Relaxed structures from a DFT study of these cases:
- N on Si's site with added H near the interface of pseudomorphic Si0.75Ge0.25 on Si(001)
- N on Si's site near the interface of pseudomorphic Si0.75Ge0.25 on Si(001)

They can include metastable forms and reference structures, such as a clean host or a free molecule. Learned potentials proposed many of the starting structures, and made any amorphous part.

A periodic cell (Ge30HNSi209), relaxed in r2SCAN:
241
Lattice="12.174 0 0 0 12.174 0 0 0 32.9198" pbc="T T T"
Si 7.894 0.589 0.678
Si 11.548 1.848 0.682
Si 3.02 3.025 0.698
Si 6.654 4.273 0.673
Ge 10.316 5.474 0.698
Si 1.81 6.68 0.702
Si 5.447 7.92 0.7
Ge 9.1 9.129 0.702
Ge 0.609 10.305 0.685
Si 4.248 11.558 0.71
Si 6.088 6.099 2.045
Ge 0 0.024 2.082
Si 3.645 1.212 2.075
Ge 7.295 2.437 2.074
Si 10.951 3.632 2.092
Si 2.393 4.845 2.053
Si 9.734 7.306 2.111
Si 1.216 8.477 2.103
Si 4.842 9.733 2.084
Si 8.457 10.972 2.081
Ge 4.235 5.492 3.434
Si 7.896 6.703 3.429
Si 1.851 0.608 3.465
Si 5.458 1.794 3.457
Si 9.15 3.026 3.469
Si 0.588 4.273 3.451
Si 11.566 7.892 3.47
Si 3.026 9.132 3.465
Si 6.658 10.348 3.459
Ge 10.294 11.565 3.49
Si 6.081 0.001 4.838
Ge 8.526 4.876 4.849
Si 3.605 7.316 4.84
Si 7.287 8.512 4.788
Si 10.965 9.709 4.826
Si 2.458 10.973 4.824
Si 9.713 1.243 4.889
Ge 1.202 2.436 4.865
Ge 4.863 3.625 4.874
Si 12.171 6.076 4.853
Si 7.883 0.64 6.223
Si 10.377 5.464 6.25
Si 1.817 6.682 6.225
Ge 5.474 7.882 6.206
Ge 9.129 9.079 6.201
Ge 0.613 10.366 6.223
Si 4.256 11.614 6.202
Si 11.529 1.825 6.269
Si 3.025 3.049 6.282
Si 6.703 4.252 6.262
Si -0.001 0.029 7.644
Si 3.656 1.226 7.621
Si 7.304 2.441 7.622
Si 10.959 3.652 7.64
Si 2.43 4.878 7.626
Si 6.082 6.054 7.628
Si 9.723 7.25 7.62
Si 1.209 8.5 7.585
Ge 4.882 9.786 7.602
Ge 8.538 10.976 7.614
Si 1.835 0.631 8.993
Si 5.479 1.856 8.984
Si 9.128 3.033 9
Si 0.617 4.267 9.005
Si 4.264 5.447 8.993
Si 7.907 6.653 8.98
Ge 11.557 7.917 9.005
Ge 3.008 9.145 9.004
Si 6.712 10.357 9.005
Si 10.377 11.577 9.026
Ge 6.124 0.03 10.382
Si 9.739 1.217 10.373
Si 1.262 2.455 10.366
Si 4.875 3.649 10.388
Si 8.495 4.848 10.36
Si 0.034 6.079 10.389
Ge 3.667 7.272 10.414
Ge 7.324 8.51 10.383
Si 10.961 9.766 10.414
Si 2.386 10.99 10.38
Ge 10.331 5.512 11.742
Si 7.96 0.634 11.795
Ge 11.599 1.801 11.752
Si 3.057 3.056 11.768
Si 6.698 4.261 11.761
Si 1.819 6.676 11.799
Si 5.509 7.879 11.801
Si 9.149 9.168 11.787
Si 0.616 10.347 11.776
Ge 4.231 11.583 11.77
Si 7.336 2.461 13.137
Si 9.714 7.343 13.147
Si 1.254 8.53 13.131
Si 3.631 1.245 13.162
Ge 10.97 3.664 13.185
Si 2.461 4.868 13.158
Si 6.111 6.069 13.166
Ge 4.896 9.72 13.191
Si 8.548 10.983 13.166
Si 0.025 12.142 13.172
Si 1.843 0.581 14.529
Ge 5.499 1.835 14.544
Si 9.11 3.079 14.549
Si 0.662 4.262 14.534
Si 4.28 5.482 14.534
Si 7.926 6.709 14.535
Ge 11.57 7.954 14.518
Si 10.373 11.572 14.537
Si 3.036 9.111 14.559
Si 6.75 10.367 14.559
Ge 9.746 1.242 15.938
Ge 1.245 2.423 15.934
Si 4.89 3.69 15.935
Si 8.535 4.897 15.917
Ge 0.038 6.081 15.937
Si 3.678 7.3 15.914
Si 7.339 8.533 15.909
Si 10.969 9.781 15.934
Si 2.455 10.95 15.909
Si 6.124 12.159 15.944
Si 7.923 0.594 17.341
Si 3.09 3.065 17.313
Si 6.721 4.28 17.287
Si 10.349 5.474 17.305
Si 1.882 6.711 17.316
Si 5.509 7.924 17.265
Si 9.155 9.139 17.29
Si 0.631 10.37 17.287
Si 4.28 11.566 17.275
Si 11.582 1.856 17.354
Si 3.692 1.224 18.648
Si 6.116 6.108 18.645
Si 9.759 7.312 18.649
Si 4.909 9.748 18.633
Si 0.022 0.006 18.674
Si 7.329 2.453 18.66
Si 10.985 3.696 18.71
Si 2.456 4.881 18.679
Si 1.25 8.544 18.653
Si 8.576 10.941 18.697
Si 1.85 0.651 20.005
Si 5.503 1.843 20.021
Si 9.154 3.044 20.036
Si 4.294 5.483 20.008
Si 7.939 6.701 20.015
Si 11.59 7.918 20.004
Si 3.087 9.157 19.997
Si 6.724 10.347 20.02
Si 0.643 4.33 20.09
Si 10.42 11.531 20.084
Si 2.467 10.997 21.35
Si 6.121 0.014 21.367
Si 9.767 1.205 21.388
Si 1.229 2.456 21.392
Si 4.883 3.67 21.384
Si 8.546 4.877 21.386
Si 3.688 7.314 21.354
Si 7.346 8.525 21.378
Si 0.027 6.188 21.468
Si 11.044 9.673 21.463
Si 7.936 0.603 22.741
Si 11.604 1.753 22.747
Si 3.026 3.141 22.742
Si 6.71 4.273 22.74
Si 5.51 7.935 22.724
Si 4.285 11.616 22.72
Si 10.359 5.48 22.768
Si 1.85 6.944 22.825
Si 9.165 9.088 22.767
Si 0.778 10.182 22.817
H 2.782 9.051 22.927
N 1.978 8.786 23.522
Si 3.64 1.274 24.084
Si 7.311 2.434 24.091
Si 10.977 3.612 24.094
Si 2.39 4.997 24.12
Si 6.085 6.099 24.095
Si 4.897 9.775 24.087
Si 8.543 10.942 24.089
Si 0.043 12.058 24.119
Si 9.777 7.291 24.167
Si 2.92 9.1 25.228
Si 1.823 0.63 25.448
Si 5.475 1.832 25.444
Si 4.257 5.479 25.448
Si 11.686 7.945 25.361
Si 9.134 3.033 25.453
Si 0.585 4.293 25.472
Si 7.908 6.688 25.457
Si 6.715 10.35 25.458
Si 10.357 11.524 25.475
Si 3.541 7.322 26.711
Si 2.356 10.896 26.71
Si 9.73 1.198 26.805
Si 1.196 2.449 26.807
Si 4.851 3.647 26.807
Si 8.501 4.855 26.813
Si 12.101 6.13 26.791
Si 7.279 8.509 26.809
Si 10.928 9.655 26.785
Si 6.065 12.168 26.8
Si 1.772 6.686 28.138
Si 5.396 7.928 28.097
Si 0.56 10.326 28.137
Si 4.209 11.508 28.101
Si 7.891 0.6 28.164
Si 11.547 1.826 28.17
Si 3.024 3.037 28.163
Si 6.67 4.251 28.166
Si 10.319 5.468 28.173
Si 9.103 9.12 28.171
Si 3.617 1.179 29.488
Si 7.276 2.422 29.527
Si 10.929 3.647 29.536
Si 2.411 4.873 29.509
Si 6.024 6.096 29.483
Si 9.7 7.292 29.526
Si 1.197 8.517 29.509
Si 4.837 9.726 29.502
Si 8.495 10.949 29.527
Si 12.16 12.16 29.508
Si 1.805 0.595 30.877
Si 5.441 1.797 30.871
Si 9.1 3.03 30.89
Si 0.593 4.26 30.88
Si 4.228 5.475 30.881
Si 7.854 6.697 30.859
Si 11.54 7.902 30.866
Si 3.024 9.117 30.876
Si 6.66 10.342 30.873
Si 10.331 11.566 30.873
Si 1.203 2.43 32.238
Si 4.832 3.637 32.236
Si 8.46 4.866 32.219
Si 12.172 6.094 32.236
Si 7.247 8.511 32.232
Si 10.934 9.73 32.212
Si 2.452 10.952 32.232
Si 6.061 12.16 32.249
Si 9.723 1.209 32.253
Si 3.628 7.298 32.256

A periodic cell (Ge30HNSi209), relaxed in r2SCAN:
241
Lattice="12.174 0 0 0 12.174 0 0 0 32.9198" pbc="T T T"
Si 7.905 0.632 0.672
Si 11.551 1.883 0.687
Si 3.028 3.064 0.708
Si 6.671 4.313 0.68
Ge 10.322 5.504 0.695
Si 1.818 6.711 0.703
Si 5.463 7.95 0.697
Ge 9.11 9.158 0.703
Ge 0.62 10.334 0.686
Si 4.261 11.591 0.71
Si 6.098 6.131 2.05
Ge 0.003 0.05 2.081
Si 3.65 1.24 2.075
Ge 7.298 2.468 2.076
Si 10.952 3.661 2.096
Si 2.397 4.877 2.061
Si 9.74 7.331 2.112
Si 1.222 8.504 2.104
Si 4.853 9.761 2.081
Si 8.467 11.006 2.074
Ge 4.244 5.514 3.437
Si 7.905 6.725 3.434
Si 1.856 0.626 3.463
Si 5.462 1.814 3.458
Si 9.154 3.044 3.472
Si 0.592 4.293 3.454
Si 11.574 7.909 3.471
Si 3.037 9.151 3.462
Si 6.669 10.371 3.454
Ge 10.301 11.582 3.491
Si 6.084 0.016 4.836
Si 3.609 7.332 4.841
Si 7.292 8.531 4.788
Si 10.968 9.721 4.827
Si 2.461 10.987 4.822
Si 9.715 1.255 4.89
Ge 1.202 2.449 4.865
Ge 4.864 3.64 4.875
Ge 8.526 4.89 4.852
Si 12.172 6.09 4.856
Si 7.886 0.644 6.223
Si 1.821 6.686 6.225
Ge 5.48 7.89 6.205
Ge 9.133 9.084 6.203
Ge 0.618 10.37 6.222
Si 4.26 11.619 6.2
Si 11.532 1.829 6.269
Si 3.026 3.054 6.282
Si 6.704 4.256 6.263
Si 10.379 5.468 6.252
Si -0.001 0.028 7.643
Si 3.655 1.226 7.619
Si 7.303 2.44 7.622
Si 10.958 3.651 7.641
Si 2.428 4.879 7.627
Si 6.079 6.054 7.627
Si 9.721 7.249 7.621
Si 1.208 8.499 7.585
Ge 4.881 9.787 7.601
Ge 8.537 10.976 7.616
Si 1.837 0.621 8.991
Si 5.478 1.847 8.984
Si 9.127 3.023 9.001
Si 0.616 4.258 9.007
Si 4.264 5.438 8.994
Si 7.905 6.641 8.979
Ge 11.557 7.906 9.005
Ge 3.009 9.135 9.003
Si 6.712 10.347 9.005
Si 10.378 11.567 9.024
Ge 6.12 0.017 10.381
Si 9.736 1.202 10.371
Si 1.26 2.441 10.365
Si 4.87 3.635 10.389
Si 8.489 4.833 10.362
Si 0.027 6.065 10.391
Ge 3.661 7.259 10.415
Ge 7.313 8.491 10.382
Si 10.954 9.75 10.412
Si 2.382 10.974 10.377
Ge 11.599 1.776 11.747
Ge 10.325 5.489 11.744
Si 7.957 0.61 11.792
Si 3.054 3.033 11.771
Si 6.693 4.238 11.764
Si 1.814 6.652 11.801
Si 5.501 7.853 11.806
Si 9.14 9.14 11.781
Si 0.613 10.321 11.77
Ge 4.229 11.558 11.767
Si 7.332 2.432 13.137
Si 9.701 7.317 13.147
Si 1.244 8.503 13.131
Si 3.626 1.214 13.16
Ge 10.968 3.634 13.18
Si 2.453 4.84 13.162
Si 6.097 6.038 13.174
Ge 4.886 9.693 13.193
Si 8.532 10.947 13.157
Si 0.017 12.11 13.164
Si 1.837 0.539 14.521
Ge 5.497 1.791 14.542
Si 9.112 3.04 14.543
Si 0.654 4.226 14.536
Si 4.268 5.439 14.547
Si 7.912 6.68 14.539
Ge 11.56 7.917 14.516
Si 10.362 11.519 14.517
Si 3.027 9.077 14.559
Si 6.74 10.333 14.564
Ge 9.727 1.175 15.91
Ge 1.234 2.373 15.924
Si 4.878 3.629 15.939
Si 8.534 4.86 15.905
Ge 0.024 6.044 15.937
Si 3.665 7.265 15.917
Si 7.322 8.501 15.922
Si 10.955 9.739 15.932
Si 2.439 10.91 15.913
Si 6.108 12.117 15.957
Si 7.92 0.546 17.341
Si 11.562 1.765 17.314
Si 3.078 2.977 17.318
Si 6.725 4.228 17.265
Si 10.336 5.44 17.309
Si 1.87 6.666 17.314
Si 5.489 7.889 17.279
Si 9.145 9.101 17.297
Si 0.617 10.316 17.289
Si 4.26 11.517 17.288
Si 10.944 3.592 18.637
Si 2.458 4.814 18.642
Si 6.128 6.05 18.615
Si 3.646 1.136 18.698
Si 7.315 2.406 18.651
Si 9.757 7.286 18.671
Si 1.233 8.494 18.661
Si 4.868 9.706 18.663
Si 8.568 10.9 18.712
Si 0.009 12.119 18.68
Si 5.493 1.784 20.011
Si 9.135 3.011 20.026
Si 0.614 4.168 19.959
Si 4.317 5.407 19.956
Si 7.918 6.678 20.017
Si 11.593 7.879 20.039
Si 3.046 9.088 20.041
Si 6.701 10.315 20.02
Si 1.81 0.491 20.087
Si 10.416 11.491 20.102
Si 0.009 5.982 21.296
Si 3.718 7.216 21.292
Si 9.746 1.184 21.388
Si 1.223 2.377 21.368
Si 4.896 3.613 21.363
Si 8.542 4.861 21.382
Si 7.291 8.5 21.388
Si 6.095 12.144 21.376
Si 11.054 9.66 21.522
Si 2.392 10.823 21.519
Si 1.916 6.451 22.544
Si 7.906 0.599 22.741
Si 11.561 1.831 22.736
Si 3.07 2.968 22.706
Si 6.708 4.259 22.73
Si 10.382 5.495 22.727
Si 5.449 7.894 22.732
Si 9.115 9.13 22.738
Si 4.264 11.538 22.732
Si 0.643 10.215 23.108
H 1.539 7.599 23.383
Si 12.13 0.036 24.14
Si 3.646 1.18 24.096
Si 7.304 2.438 24.092
Si 10.97 3.672 24.093
Si 2.493 4.782 24.053
Si 6.143 6.107 24.088
Si 9.903 7.385 24.084
Si 4.685 9.683 24.086
Si 8.454 10.943 24.107
N 1.001 9.15 24.556
Si 5.461 1.85 25.444
Si 9.127 3.082 25.446
Si 0.631 4.325 25.425
Si 4.27 5.519 25.419
Si 8.007 6.756 25.428
Si 11.808 8.226 25.354
Si 2.652 9.227 25.352
Si 6.571 10.333 25.436
Si 1.791 0.676 25.473
Si 10.276 11.614 25.477
Si 0.063 6.245 26.691
Si 3.516 7.383 26.682
Si 6.055 0.019 26.802
Si 9.71 1.273 26.827
Si 1.206 2.514 26.819
Si 4.861 3.695 26.796
Si 8.528 4.918 26.793
Si 7.282 8.547 26.786
Si 10.928 9.817 26.837
Si 2.386 11.03 26.834
Si 6.687 4.305 28.149
Si 10.383 5.58 28.08
Si 5.393 7.961 28.068
Si 7.879 0.644 28.166
Si 11.554 1.882 28.17
Si 3.043 3.092 28.171
Si 1.819 6.734 28.165
Si 9.094 9.171 28.163
Si 0.576 10.42 28.2
Si 4.237 11.603 28.172
Si 3.637 1.261 29.531
Si 7.279 2.477 29.52
Si 10.96 3.742 29.488
Si 2.427 4.913 29.528
Si 6.025 6.141 29.47
Si 9.722 7.342 29.5
Si 1.203 8.568 29.521
Si 4.852 9.76 29.498
Si 8.504 11.001 29.528
Si 12.157 0.067 29.552
Si 7.868 6.736 30.835
Si 1.819 0.653 30.902
Si 5.462 1.865 30.896
Si 9.122 3.099 30.852
Si 0.604 4.305 30.883
Si 4.245 5.518 30.889
Si 11.546 7.945 30.867
Si 3.04 9.157 30.88
Si 6.672 10.375 30.872
Si 10.33 11.616 30.89
Si 6.073 0.026 32.246
Si 9.729 1.274 32.241
Si 8.468 4.908 32.207
Si 0.004 6.134 32.238
Si 7.265 8.543 32.224
Si 10.941 9.77 32.215
Si 2.464 10.992 32.236
Si 1.206 2.479 32.255
Si 4.844 3.689 32.257
Si 3.638 7.337 32.261

A periodic cell (Ge30HNSi209), relaxed in r2SCAN:
241
Lattice="12.174 0 0 0 12.174 0 0 0 32.9198" pbc="T T T"
Si 7.918 0.571 0.682
Si 11.567 1.82 0.695
Si 3.045 3.001 0.71
Si 6.684 4.252 0.678
Ge 10.345 5.448 0.715
Si 1.832 6.658 0.708
Si 5.475 7.9 0.7
Ge 9.121 9.109 0.709
Ge 0.634 10.282 0.69
Si 4.285 11.534 0.7
Si 6.107 6.079 2.046
Si 3.67 1.186 2.075
Ge 7.315 2.418 2.08
Si 10.972 3.607 2.105
Si 2.411 4.824 2.06
Si 9.749 7.285 2.118
Si 1.232 8.456 2.109
Si 4.862 9.714 2.084
Si 8.475 10.954 2.086
Ge 0.017 12.171 2.092
Ge 4.25 5.481 3.438
Si 7.908 6.69 3.436
Si 1.869 0.591 3.467
Si 5.472 1.782 3.462
Si 9.164 3.012 3.478
Si 0.604 4.257 3.46
Si 11.578 7.878 3.476
Si 3.041 9.12 3.466
Si 6.671 10.337 3.462
Ge 10.306 11.55 3.499
Si 3.612 7.306 4.843
Si 7.293 8.501 4.792
Si 10.971 9.695 4.833
Si 2.466 10.96 4.829
Si 6.088 12.164 4.843
Si 9.721 1.23 4.896
Ge 1.212 2.419 4.87
Ge 4.869 3.613 4.878
Ge 8.531 4.864 4.855
Si 0.003 6.063 4.858
Si 7.885 0.635 6.229
Si 1.818 6.678 6.228
Ge 5.476 7.88 6.21
Ge 9.13 9.074 6.207
Ge 0.616 10.362 6.228
Si 4.258 11.61 6.207
Si 11.533 1.819 6.274
Si 3.028 3.045 6.287
Si 6.704 4.248 6.267
Si 10.377 5.46 6.255
Si 12.169 0.025 7.65
Si 3.651 1.223 7.627
Si 7.299 2.437 7.627
Si 10.953 3.648 7.643
Si 2.424 4.875 7.628
Si 6.076 6.052 7.631
Si 9.718 7.247 7.625
Si 1.205 8.497 7.59
Ge 4.878 9.784 7.607
Ge 8.534 10.973 7.62
Si 1.825 0.636 9
Si 5.469 1.86 8.989
Si 9.118 3.036 9.005
Si 0.604 4.273 9.007
Si 4.254 5.452 8.994
Si 7.898 6.656 8.984
Ge 11.547 7.923 9.009
Ge 2.999 9.151 9.007
Si 6.704 10.362 9.01
Si 10.368 11.581 9.033
Ge 6.109 0.036 10.388
Si 9.722 1.221 10.38
Si 1.239 2.463 10.369
Si 4.857 3.655 10.389
Si 8.478 4.853 10.364
Si 0.016 6.086 10.392
Ge 3.652 7.279 10.414
Ge 7.31 8.515 10.387
Si 10.945 9.771 10.422
Si 2.371 10.995 10.385
Ge 10.308 5.527 11.745
Si 7.939 0.645 11.802
Ge 11.574 1.818 11.762
Si 3.03 3.074 11.765
Si 6.675 4.273 11.763
Si 1.798 6.693 11.798
Si 5.49 7.892 11.8
Si 9.128 9.179 11.795
Si 0.597 10.362 11.782
Ge 4.211 11.596 11.775
Si 7.305 2.474 13.142
Si 1.228 8.544 13.136
Si 3.594 1.264 13.156
Ge 10.936 3.684 13.194
Si 2.434 4.888 13.155
Si 6.086 6.085 13.166
Si 9.686 7.355 13.157
Ge 4.871 9.73 13.192
Si 8.521 10.994 13.174
Si 12.172 12.157 13.179
Si 1.814 0.605 14.535
Ge 5.451 1.862 14.536
Si 0.631 4.292 14.53
Si 4.249 5.513 14.53
Si 7.89 6.726 14.545
Ge 11.541 7.973 14.523
Si 10.342 11.593 14.543
Si 9.066 3.11 14.559
Si 3.008 9.133 14.562
Si 6.718 10.379 14.566
Si 6.057 0.006 15.924
Ge 9.707 1.27 15.933
Ge 1.218 2.46 15.928
Si 4.856 3.725 15.926
Si 8.483 4.922 15.946
Ge 0.004 6.102 15.944
Si 3.642 7.324 15.92
Si 7.298 8.544 15.926
Si 10.932 9.799 15.938
Si 2.419 10.969 15.914
Si 7.845 0.641 17.294
Si 11.549 1.902 17.337
Si 3.063 3.115 17.304
Si 6.652 4.323 17.32
Si 10.312 5.503 17.315
Si 1.846 6.741 17.323
Si 5.461 7.947 17.289
Si 9.118 9.158 17.297
Si 0.593 10.392 17.288
Si 4.236 11.58 17.291
Si 12.154 0.051 18.64
Si 3.66 1.273 18.622
Si 8.468 10.993 18.63
Si 7.274 2.476 18.656
Si 10.957 3.729 18.72
Si 2.428 4.921 18.691
Si 6.028 6.144 18.706
Si 9.732 7.334 18.673
Si 1.205 8.567 18.665
Si 4.843 9.755 18.67
Si 1.818 0.708 19.957
Si 5.46 1.854 20.028
Si 9.103 3.08 20.017
Si 7.894 6.727 20.022
Si 11.561 7.959 20.04
Si 3.014 9.168 20.049
Si 6.678 10.364 20.025
Si 10.29 11.634 19.955
Si 0.621 4.384 20.097
Si 4.19 5.551 20.111
Si 10.885 9.826 21.295
Si 2.424 11.07 21.298
Si 6.058 0.009 21.387
Si 9.705 1.251 21.366
Si 1.205 2.494 21.372
Si 4.855 3.681 21.394
Si 8.505 4.899 21.379
Si 7.305 8.541 21.392
Si 0.04 6.226 21.522
Si 3.547 7.383 21.528
Si 0.515 10.596 22.543
Si 7.895 0.604 22.734
Si 11.53 1.902 22.709
Si 3.038 3.04 22.742
Si 6.697 4.264 22.745
Si 10.338 5.507 22.733
Si 5.485 7.911 22.744
Si 9.151 9.148 22.734
Si 4.22 11.551 22.735
Si 1.783 6.831 23.114
H 0.9 9.448 23.378
Si 12.108 0.088 24.056
Si 3.631 1.2 24.098
Si 7.3 2.426 24.096
Si 10.954 3.691 24.098
Si 2.469 4.835 24.145
Si 6.147 6.097 24.109
Si 9.915 7.359 24.09
Si 4.697 9.658 24.089
Si 8.459 10.933 24.093
N 1.423 7.898 24.56
Si 1.795 0.548 25.429
Si 5.475 1.784 25.449
Si 9.141 3.016 25.449
Si 8.03 6.706 25.439
Si 11.948 7.817 25.358
Si 2.791 8.82 25.357
Si 6.594 10.283 25.433
Si 10.331 11.524 25.425
Si 0.634 4.197 25.478
Si 4.325 5.428 25.478
Si 11.085 9.66 26.691
Si 2.364 10.801 26.693
Si 9.741 1.173 26.805
Si 1.221 2.36 26.823
Si 4.892 3.595 26.826
Si 8.542 4.845 26.806
Si 0.04 6.015 26.842
Si 3.673 7.226 26.836
Si 7.323 8.492 26.79
Si 6.069 12.12 26.797
Si 9.207 9.079 28.079
Si 4.214 11.46 28.086
Si 7.908 0.56 28.152
Si 11.563 1.782 28.179
Si 3.051 2.991 28.171
Si 6.716 4.221 28.171
Si 10.359 5.436 28.175
Si 1.855 6.626 28.204
Si 5.507 7.87 28.161
Si 0.612 10.312 28.17
Si 3.641 1.132 29.488
Si 7.312 2.384 29.524
Si 10.965 3.612 29.541
Si 6.09 6.041 29.528
Si 9.748 7.274 29.506
Si 1.232 8.48 29.525
Si 4.877 9.693 29.502
Si 8.568 10.901 29.479
Si 0.008 12.134 29.533
Si 2.451 4.806 29.555
Si 6.718 10.308 30.844
Si 1.834 0.568 30.89
Si 5.47 1.766 30.865
Si 9.13 3 30.892
Si 0.619 4.22 30.904
Si 4.271 5.436 30.906
Si 7.916 6.669 30.872
Si 11.571 7.875 30.874
Si 3.064 9.087 30.883
Si 10.355 11.533 30.881
Si 4.864 3.597 32.25
Si 8.503 4.836 32.23
Si 0.021 6.064 32.245
Si 7.28 8.486 32.228
Si 10.959 9.701 32.22
Si 2.481 10.922 32.237
Si 6.107 12.127 32.232
Si 9.749 1.181 32.258
Si 1.227 2.394 32.26
Si 3.656 7.268 32.265
